Calculated properties

With PBEsol on HSE06 geometries, we obtain for zinc on the gallium site paired with cadmium on the gallium site in GaN (gallium nitride) (charge -1, spin 1/2, about C1 symmetry, nucleus: N with 3 Ga at 1.92 to 1.93 Å and 1 Zn at 2.02 Å, 3.07 Å from the atom with the most spin) (remark: the sign means little, as η is near 1) a ¹⁴N NQCC of -0.25 MHz.

Calculations on the etch step (*Si)(*SiH)2Si• + XeF2(g) → (*Si)(*SiH)2SiF + XeF(g) (the dangling bond taking F from XeF2) on Si(110), with one H on each top Si atom (1.25 nm² cell) with r²SCAN+rVV10 (remark: this method missed its lab check on barriers; a barrierless path may exist; other bonds change too; semilocal DFT tends to lower or remove radicals' barriers) yield an activation energy of the reverse reaction starting from the adsorbed products of 5.91 eV and an overall activation energy (maximum energy rise from any state to any later state, desorption included) of 2.92 eV.

With transition-state theory with Eckart tunneling on PW6B95-D3(BJ)//ωB97X-D3(BJ), we obtain for the protonolysis reaction MoH3Cl(g) + H2(g) → MoH4(g) + HCl(g) (remark: the same calculation in ωB97M-V missed its lab check on rates) a log₁₀ of the second-order rate constant (cm³ molecule⁻¹ s⁻¹) in the infinite-pressure limit at 100 °C of -30.7, a log₁₀ of the second-order rate constant (cm³ molecule⁻¹ s⁻¹) in the infinite-pressure limit at 200 °C of -26.3, a log₁₀ of the second-order rate constant (cm³ molecule⁻¹ s⁻¹) in the infinite-pressure limit at 300 °C of -23.5 and a log₁₀ of the second-order rate constant (cm³ molecule⁻¹ s⁻¹) in the infinite-pressure limit at 400 °C of -21.5.

Calculations on an O atom (bonded to 4 Al at 1.84 to 2.08 Å; 2.5 Å from the defect's centre; 4.4 Å into the amorphous Al2O3 from the electrode's outer plane) at an O vacancy (3.7 Å into the amorphous Al2O3 from the electrode's outer plane) in a stack of sandwich of non-crystalline Al2O3 between molybdenum (110) slabs enriched in oxygen by 6.2 atoms per nm² with PBEsol ΔSCF on r²SCAN geometries (remark: atoms' shifts narrowly missed their lab check; one small model of the interface; the stack has a lower, rebuilt form; the oxide's binding energies are probably too high) yield an O 1s XPS peak position in binding energy (EF = 0, calibrated to one measured peak) of 533.12 eV.

With binary-encounter-Bethe (BEB) theory on G0W0 levels//ωB97X-D3(BJ), we obtain for gaseous HfEtCl2 (name: dichloro(ethyl)hafnium) (remark: not checked against measurements) a k_ion (Maxwellian electrons, kBT = 2 eV) of 6.9e-16 m³/s, a k_ion (Maxwellian electrons, kBT = 3 eV) of 4.8e-15 m³/s, a k_ion (Maxwellian electrons, kBT = 5 eV) of 2.8e-14 m³/s and a k_ion (Maxwellian electrons, kBT = 10 eV) of 1.4e-13 m³/s.

Calculations on zirconium on the indium site paired with magnesium on the indium site in cubic indium oxide (charge 0, on the In site with 6 O at 2.18 Å and the In site with 6 O at 2.13 to 2.23 Å, atom: Zr with 6 O at 2.05 to 2.20 Å, part of the defect) with PBEsol ΔSCF on r²SCAN geometries (remark: such values missed their lab check, which had only other elements) yield a Zr 3d XPS chemical shift vs. Zr on the In site (q = +1) of -0.41 eV.

Calculations on an O atom (bonded to 3 Ga at 1.79 to 1.99 Å) (the lower in coupling of 2 such) in amorphous-phase Ga2O3 (defect-free quenched configuration #6) with HSE06 on r²SCAN geometries (remark: such values missed their lab check; a learned potential made the glass) yield a ¹⁷O quadrupole coupling C_Q (eQV_zz/h) of 5.06 MHz.

With PBE0-D3(BJ)/SMD//B3LYP-D4, we obtain for the aqueous oxidation of the Si-H bond of Si(SiH3)(SnH3)(OH)-H (a cluster model of SiGeSn) by H2O2 (3 further explicit waters, etchant at 1 mol/L, one-step oxidation) (remark: this method missed its lab check; a lower path may exist) a maximum Gibbs energy rise from the reactants or any minimum to a later transition state at 25 °C of 124.9 kJ mol⁻¹ and a log10 of the reaction rate per bond in 1/s from the Eyring equation at 25 °C with 1 M etchant of -9.1.

Calculations on a single oxygen vacancy near the interface between (100)-oriented orthorhombic Hf0.5Zr0.5O2 and the amorphous Al2O3 beneath it (at a depth of 2.9 Å in amorphous Al2O3 from interface 2, 3-fold coordinated by Al) with DFT-HSE06 (remark: one site in one model; shallow levels aren't counted; a lower structure may be missing) yield a q_stable at EF = E_VBM of orthorhombic Hf0.5Zr0.5O2 of 2 e and a thermodynamically stable charge state at EF = E_CBM of orthorhombic Hf0.5Zr0.5O2 of 0.00 e.

With r²SCAN+rVV10, we obtain for one Ar atom in vitreous Y2O3 (lowest-energy site in one cell, centered 1.04 Å from the nearest atom of the pristine glass, shortest contact Ar–O 2.84 Å) (remark: not checked against measurements; a learned potential made the glass; bonds of the glass change) a dissolution energy (referenced to the free gas, negative if favorable) of 0.53 eV and a solution-energy zero-point correction ΔE_ZPE of 0.03 eV.

With DFT-HSE06, we obtain for Mn substituting for W next to O substituting for Se in free-standing single-layer 2H-WSe2 (remark: such values missed their lab check) a trap level Et − Ev (0/+) of 0.00 eV, a trap depth Ec − Et (0/+) of 2.08 eV, a charge-state transition energy E(+1/0) on the absolute vacuum scale of -5.47 eV, a trap level Et − Ev (-/0) of 1.23 eV, a trap depth Ec − Et (-/0) of 0.85 eV and a charge-state transition energy E(0/-1) on the absolute vacuum scale of -4.24 eV.

Calculations on the 8-formula-unit BaTiO3 perovskite supercell with 2 Na substituted for Ba and 2 Ta for Ti (one fully relaxed SQS supercell, Cm symmetry, apc ≤ bpc ≤ cpc) with r²SCAN+rVV10 (remark: not checked against measurements; the cell is polar, so this may be a frozen ferroelectric's response; includes local shifts around the defects) yield a polarization P from ionic displacements and formal charges of 19.7 μC/cm2.